Computed values

We ran r²SCAN on a P_O center (next to 1 Ti and 3 Zn) in ordered inverse spinel Zn2TiO4 (1 in 16) and found that its calculated gap between filled and empty levels is 0.249 eV.